PBE0-D3(BJ) predicts that the gas-phase reaction PtI → Pt + I (remark: spin-orbit coupling is treated only roughly) has a d(Pt-I) to the leaving ligand in the reactant of 2.414 angstrom, a total Mayer-Wiberg bond order to the leaving ligand of 1.28, a relaxed force constant of the breaking bond of 233 N/m, a q<sub>Bader</sub>(LG), reactant (LG = leaving group) of -0.01 e and a vertical electronic dissociation energy (unrelaxed fragments) of 284 kJ/mol.